Simulation summary

At the RPA, on RPBE's structures level, a (1 0 0)-oriented surface of PtGaSe (platinum gallium selenide) (space group P2$_1$3) (sites: 1) shows a RPA adsorption energy of H of -0.08 eV, an adsorption energy of OH in the random phase approximation of 0.16 eV and a RPA adsorption energy of H relative to that of OH of -0.24 eV.
At the RPA, on RPBE's structures level, the CrB-type scandium monosilicide (0 1 0) surface (sites: 1) shows a RPA adsorption energy of H of -0.30 eV.
At the RPA, on RPBE's structures level, a (1 0 1)-oriented surface of Mn-Pt-Al compound Mn$_3$Pt$_4$Al (space group P4/mmm) shows a RPA adsorption energy of H of -0.57 eV.
At the RPA, on RPBE's structures level, a (1 0 0)-oriented surface of TiMo$_3$N$_3$ (titanium molybdenum nitride) (space group Pm$\bar{3}$m) (sites: 1) shows a RPA adsorption energy of H of -0.49 eV, a RPA adsorption energy of N of -1.13 eV and an E$_{ads}$(H) − E$_{ads}$(N) (RPA) of 0.64 eV.
At the RPA, on RPBE's structures level, the Ni$_3$GaGeSi$_4$ (0001) surface (space group P3m1) (sites: 2) shows a RPA adsorption energy of H of 0.05 eV, an adsorption energy of CO in the random phase approximation of 0.08 eV and a RPA adsorption energy of H relative to that of CO of -0.03 eV.
According to RPA, on RPBE's structures, a (1 1 2)-oriented surface of Cu-Pt-Al compound Cu$_2$PtAl (space group I$\bar{4}$m2) (sites: 1) has a RPA adsorption energy of H of -0.35 eV.
According to RPA, on RPBE's structures, the Ti$_3$CN$_2$ (0 0 1) surface (space group I4/mmm) (sites: 1) has a RPA adsorption energy of H of 0.78 eV.
According to the study of adsorption in the RPA (on RPBE's orbitals and r²SCAN's structures), the (11-20) surface of BaOsF6 (space group R-3) (sites: 1) has a RPA adsorption energy of H of 0.31 eV.
According to RPA, on RPBE's structures, a (0 0 1)-oriented surface of ScNiC$_2$ (scandium nickel carbide) (space group P4/nmm) (sites: 1) has a RPA adsorption energy of H of -0.08 eV, an adsorption energy of CO in the random phase approximation of -0.18 eV and a RPA adsorption energy of H relative to that of CO of 0.10 eV.